DFT results

With r²SCAN+rVV10, we obtain for Li (110) on TiH2 (101) a work of separation of 1.52 J/m², a shortest distance across of 1.81 Å and a contact potential of -0.850 eV. With r²SCAN+rVV10, we obtain for TiSi2 (111) [Fddd] on monoclinic MoTe2 (001) a work of separation of 0.428 J/m², a shortest distance across of 2.74 Å and a contact potential of -0.195 eV. With r²SCAN+rVV10, we obtain for SrMg2N2 (0001) on hexagonal MoTe2 (0001) a work of separation of 0.586 J/m², a shortest distance across of 3.03 Å and an interface dipole of -0.802 eV. With r²SCAN+rVV10, we obtain for the AgMg (110)/MoC (10−10) interface a work of separation of 2.59 J/m², a work of adhesion (at most twice the metal's surface energy) of 2.18 J/m², a contact angle of 0 degrees and a spacing of 1.95 Å. Calculations on 1L-PtSeS/1L-MoSeS with r²SCAN+rVV10 with HSE06 band edges yield an electron barrier from the lower sheet into the upper of -0.221 eV. With r2SCAN, we obtain for the (110) surface of Ca3Hg2 [P4/mbm] a surface energy of 0.66 J/m2. Calculations on BaSnS3 [P21/c, #14] with derived from HSE06 and from an estimate of the branch point (r²SCAN+rVV10) yield a shifted height of the branch point above the conduction-band bottom of -1.211 eV. Calculations on Y2ZrN3 [C2/m, #12] (partner: Al(111)) with r2SCAN yield a work of adhesion to Al(111) by r2SCAN of 1.09 J/m², a wetting ratio with Al(111) by r2SCAN of 0.58 and an energy of the interface with Al(111) by r2SCAN of 1.13 J/m². With r²SCAN+rVV10, we obtain for Ir3Ge7 (100) on HgI2 (001) a shortest distance across of 2.53 Å and an interface dipole of -0.349 eV. With r²SCAN+rVV10, we obtain for TiN(001) on ZnO(10−10) (wurtzite structure) a spacing of 2.12 Å. With r²SCAN+rVV10 with HSE06 band edges, we obtain for Pmc21 InGaN2(100) [wurtzite (11-20)] on P4mm BaTiO3(110), fit 2 a valence offset (film less substrate) of 1.61 eV and a conduction offset (film less substrate) of -0.0790 eV. Calculations on RbH (100) with a RbLaO2 (10-14) overlayer with r²SCAN+rVV10 with HSE06 band edges yield a valence offset (film less substrate) of -0.290 eV and a conduction offset (film less substrate) of 0.554 eV. Calculations on F-43m NbRuSb(110) on Fm-3m GeTe(110), fit 4 with r²SCAN+rVV10 with HSE06 band edges yield a valence offset (film less substrate) of -0.521 eV and a conduction offset (film less substrate) of 0.191 eV. With r²SCAN+rVV10, we obtain for ZnSnO3 (11-20) on cubic GaN (110) a work of separation of 3.37 J/m², a shortest distance across of 1.83 Å and an interface dipole of 0.612 eV. With HSE06 + spin-orbit coupling, we obtain for ZnO/Cd0.125Zn0.875O on ZnO(10−10) (remark: this method failed a lab check: barrier for holes) a hole barrier from the first layer into the second of -0.0482 eV. With r2SCAN, we obtain for Sc2NiAl8 [P4/mmm, #123] a bulk modulus of 101 GPa. Calculations on BP (110) on MgB4 (101) with r²SCAN+rVV10 yield a work of separation of 1.90 J/m², a shortest distance across of 1.90 Å and an interface dipole of 2.03 eV. Calculations on NaBr (100) on ZnAl2O4 (100) with r²SCAN+rVV10 yield a work of separation of 0.862 J/m², a shortest distance across of 2.17 Å and an interface dipole of -1.53 eV. Calculations on NiAs (10-10) on Ta (110) with r²SCAN+rVV10 yield a work of separation of 3.43 J/m², a shortest distance across of 2.56 Å and a contact potential of 0.00909 eV. Calculations on CaAg (001) on Mg2Ge (110), lattice match 3 with r²SCAN+rVV10 yield a shortest distance across of 2.65 Å and an interface dipole of -0.577 eV. Calculations on hexagonal MoTe2 (0001) on cubic HfO2 (111), lattice match 2 with r²SCAN+rVV10 yield a work of separation of 0.342 J/m², a shortest distance across of 3.22 Å and an interface dipole of 0.0539 eV. Calculations on ZrSi2 (010) on an InSe (0001) [P63/mmc] substrate with r²SCAN+rVV10 with HSE06 band edges (remark: this method failed a lab check: a barrier's change between two metals on one substrate) yield an electron barrier of 0.382 eV and a hole barrier of 0.740 eV. Calculations on Te (10-10) with a Cs2GeF6 (110) overlayer with r²SCAN+rVV10 with HSE06 band edges yield a valence offset (film less substrate) of -5.54 eV and a conduction offset (film less substrate) of 2.84 eV. Calculations on the Y (0001)/Ti-terminated Ti3AlC2 (0001) interface with r²SCAN+rVV10 yield a work of separation of 3.14 J/m², a work of adhesion (at most twice the metal's surface energy) of 2.42 J/m², a contact angle of 0 degrees and a spacing of 2.92 Å.